DFT results

Calculations on TaWS2Se2 in P3m1 (+1% biaxial strain in the (0001) plane) with PBE+D3(BJ) yield an a of 3.320 Å, a cell length c of 24.70 Å, a theoretical density of 8.266 g/cc, a mean nearest-neighbour distance of 2.498 Å, a minimum first-shell distance around S of 2.433 Å and a d_max from S to its first coordination shell of 2.455 Å.
With PBE, we obtain for 2H-SiC in P6₃mc, no. 186 an a of 3.090 Å, a cell length c of 5.072 Å, a theoretical density of 3.175 g/cc and a mean nearest-neighbour distance of 1.892 Å. Experimentally, SiC (P63mc) has a = 3.081, c = 5.039 Å (α, wurtzite) and a density of 3.2 g/cm³ (2H wurtzite, single crystal, X-ray density, X-ray diffraction).
With PBEsol, we obtain for LaYO₃ in P3m1, no. 156 (+0.75% uniaxial deformation along [0001]) an a of 3.772 Å, a cell length c of 5.957 Å, a theoretical density of 6.238 g/cc, a mean nearest-neighbour distance of 2.308 Å, a minimum first-shell distance around La of 2.326 Å and a d_max from La to its first coordination shell of 2.584 Å.
Calculations on γ-TiCu with PBE yield an a of 3.127 Å, a cell length c of 5.925 Å, a theoretical density of 6.388 g/cc and a mean nearest-neighbour distance of 2.609 Å. Experiment gives it a = 3.13, c = 5.91 Å (γ, tetragonal, X-ray powder diffraction). Experiment gives TiCu (amorphous) a density of 6.25 g/cm³.
Calculations on Cr₂CN in R3̄m, no. 166 (spins antiparallel between neighbouring (0001) planes) with PBE yield an a of 2.968 Å, a cell length c of 13.79 Å, a theoretical density of 6.160 g/cc and a mean nearest-neighbour distance of 2.051 Å.
With r²SCAN, we obtain for Pt₂Si in P6₃/mmc, no. 194 (pressure: 6 GPa) an a of 4.035 Å, a cell length c of 6.174 Å, a theoretical density of 15.95 g/cc, a mean nearest-neighbour distance of 2.485 Å and an average Pt-site bond length (first coordination sphere) of 2.747 Å. In experiments on Pt2Si (I4/mmm) at ambient pressure, the density is 16.268 g/cm³ (X-ray).
With PBE, we obtain for Pb₂TlTaO₆ in Fm3̄m, no. 225 an a of 8.410 Å, a theoretical density of 10.00 g/cc and a mean nearest-neighbour distance of 2.209 Å.
Calculations on Sc₃InN₄ in P4/mmm, no. 123 with PBEsol yield an a of 3.191 Å, a cell length c of 9.089 Å, a theoretical density of 5.486 g/cc, a mean nearest-neighbour distance of 2.225 Å, a minimum first-shell distance around N of 2.194 Å and a d_max from N to its first coordination shell of 2.350 Å.